DFT results

formula, symmetry, system, theory, result
MnNi6Ge, P4/mmm, (201) surface, r²SCAN, workfunction 4.74 eV
stannite CuZn2GaS4, -, -, r²SCANh, formation enthalpy -0.89 eV/atom
trivanadium heptoxide, "I4/mmm, tetragonal", -, r²SCAN, "minimum ħω_p over polarizations 0.22 eV; principal plasma energy ratio ħω_p,mid/ħω_p,max 0.08; flat-surface absorptance averaged over the solar spectrum 73 %; daylight transmittance at a film thickness of 10 nm 77 %; localised surface plasmon Q factor (−ε1/ε2) for 633 nm light 0.00; reflectance at 633 nm 16 %"
karrooite (MgTi2O5), Cmcm, (011) surface, r²SCAN, specific surface energy 1.05 J m-2